DFT-PBEsol gives Si grain-boundary diffusion in the Σ = 11 (113)[1-10] symmetric tilt GB of FCC Al (remark: the same calculation in r2SCAN missed its lab check) a segregation energy relative to the most stable site in bulk Al (negative = favourable) of -0.11 eV.